Calculated properties

Task: estimate the PET-OMat-S (machine-learned potential) result for HgAuCu4Sb2S8 (Amm2).
Answer: largest normal-mode wavenumber at the simulation cell's Brillouin-zone center 283.6 cm-1 and formation energy referenced to the I-42m phases of AuCu2SbS4 and HgCu2SbS4 1.704 meV atom⁻¹

Task: estimate the SevenNet-l3i5 (machine-learned potential) result for Au9BiIn3Sb2 (R3).
Answer: largest normal-mode wavenumber at the simulation cell's Brillouin-zone center 137.2 cm-1